Computed values

Compound, Space group, Case, Method, Remark, top zone-centre optical mode [cm⁻¹]
Hf₂Al, "P6̄2m, No. 189", -, HSE06, without LO-TO splitting, 339
Al₂PAs, "R3̄m, No. 166", +2.4% biaxial strain in the (0001) plane, PET-OMat-S (machine-learned potential), without LO-TO splitting, 312
β-cristobalite AlPO₄, -, -, HSE06, without LO-TO splitting, 1207
Zr₃S₄Te₂, "P3m1, No. 156", "-3% biaxial strain in the (0001) plane, other dimensions held", rVV10, without LO-TO splitting, 334
Al₂Se₂ClBr, "Cm, No. 8", on the lattice of Al2Te2ClBr, BLYP+D3, without LO-TO splitting, 516
Ti3TaC2, R-3m, -, PBEsol, without LO-TO splitting, 731
In₃Al₂P₂As₃, "Imm2, No. 44", -, MACE-MPA-0 (machine-learned potential), without LO-TO splitting, 373
Ba₄SnP, "P4/mmm, No. 123", -, PBEsol, without LO-TO splitting, 181
CsCl-type KH, -, +2.4% biaxial strain in the (001) plane, PBEsol, without LO-TO splitting, 382
MgIn₂Se₄, "I4̄2m, No. 121", -, HSE06, without LO-TO splitting, 280
PdAuAgSn₂, "P3m1, No. 156", -, PET-MAD-S 1.6 (machine-learned potential), without LO-TO splitting, 164
SnPbAuBr₇, "P1, No. 1", -, r²SCAN, without LO-TO splitting, 240
Pb₂SeTe, "R3̄m, No. 166", -1.5% biaxial strain in the (0001) plane, CHGNet 0.3.0 (machine-learned potential), without LO-TO splitting, 104
Mo₄Se₅STe₂, "P1, No. 1", -, r2SCAN+D3(BJ), without LO-TO splitting, 383
AlB2-type YSi₂, -, +1.6% uniaxial strain along [0001], SOGGA, without LO-TO splitting, 435
NaLi₂BiBr₆, "R3̄, No. 148", "+2.25% biaxial strain in the (0001) plane, other dimensions held", PBEsol, without LO-TO splitting, 246
Y₃Sc₂Al₂N₇, "I4/mmm, No. 139", -, SevenNet-l3i5 (machine-learned potential), without LO-TO splitting, 801
Zn6Te5S, Cm, -, HSE06+D3(BJ), without LO-TO splitting, 293
AgCu₅, "P4/mmm, No. 123", -1.5% uniaxial strain along [110], EAM (force field), without LO-TO splitting, 254
Pb₂CdI₆, "P3̄1m, No. 162", at 3 GPa, r2SCAN+D3(BJ), without LO-TO splitting, 132
Au₂AgPdIn₂, "C2, No. 5", -, PBEsol, "doubtful: the cells may differ in a second way, such as a distortion that only some of them made, so their differences needn't come from the stated change; without LO-TO splitting", 163
BeHg₂Se₂Te, "Imm2, No. 44", -, PBEsol, without LO-TO splitting, 492
Rh₂InSn₃, "Fmm2, No. 42", -, PET-OMat-S (machine-learned potential), without LO-TO splitting, 216
TiNbGaAl, "Pmmm, No. 47", +1% biaxial strain in the (100) plane, PBEsol, without LO-TO splitting, 325